{"compound": "Ca-terminated CaSnO₃(010)–Cr(110) interface", "method": "r2SCAN+rVV10", "spacing [Å]": 1.33}
{"compound": "β-Al₀.₂₅In₀.₅Ga₁.₂₅O₃/β-Al₀.₂₅In₀.₂₅Ga₁.₅O₃ heterostructure on β-In₀.₅Ga₁.₅O₃(010)", "method": "a dielectric-dependent hybrid+SOC", "remark": "this method failed a lab check: barrier for holes", "hole barrier from the first layer into the second [eV]": 0.058}
{"compound": "monolayer MoTe2 on Sb(01-12)", "method": "r2SCAN+rVV10 with HSE06 band edges", "remark": "this method failed a lab check: a barrier's change between two contacts, against spectra", "electron barrier [eV]": 0.603, "hole barrier [eV]": 0.773}
{"compound": "CdSe(110) (F4̄3m)/AgAlTe₂(110) (I4̄2d)", "method": "HSE06", "remark": "not checked against measurements", "valence offset (film less substrate) [eV]": -0.77, "conduction offset (film less substrate) [eV]": -1.34}
{"compound": "Ti in an hcp Co matrix (T = 600 K)", "method": "r2SCAN", "free energy of segregation to grain boundaries [eV]": -0.354, "segregation energy at the deepest site [eV]": -0.365, "volume added per dissolved atom [Å³]": 4.469}
{"compound": "Cr₃C₂(001) (Pnma) on ScPdSb(100) (F4̄3m)", "method": "r2SCAN+rVV10", "shortest distance across [Å]": 2.15, "interface dipole [eV]": 0.75}
{"compound": "Rh(100) (Fm3̄m)/AgTcO₄(001) (I4₁/a)", "method": "r2SCAN+rVV10 with HSE06 band edges", "remark": "this method failed a lab check: a barrier's change between two metals on one substrate", "electron barrier [eV]": 0.22, "hole barrier [eV]": 2.29}
{"compound": "Ba₄Sb₂O(101) (I4/mmm) on BaTe(100) (Fm3̄m)", "method": "r2SCAN+rVV10", "work of separation [J/m²]": 0.54, "shortest distance across [Å]": 3.38, "interface dipole [eV]": -0.74}